{"compound": "(110)-oriented Sc3CoIn2 surface", "space_group": "P4/mmm", "system": "film 4.5 angstroms in thickness", "method": "MACE-MPA-0 (machine-learned potential)", "surface energy [J/m²]": 0.99}
{"compound": "(100)-oriented TaRh2Zn surface", "space_group": "I4/mmm", "system": "film 8.1 angstroms in thickness", "method": "DFT-HSE06", "remark": "doubtful: it includes the strain energy of another functional's geometry", "surface energy [J/m²]": 2.54}
{"compound": "(100)-oriented SrAg5Se4 surface", "space_group": "Immm", "system": "film 6.3 angstroms in thickness", "method": "DFT-PBEsol", "surface energy [J/m²]": 0.50}
{"compound": "(010)-oriented Au7Zn2Ga2 surface", "space_group": "Imm2", "system": "film 12.4 angstroms in thickness", "method": "DFT-r2SCAN", "surface energy [J/m²]": 0.60}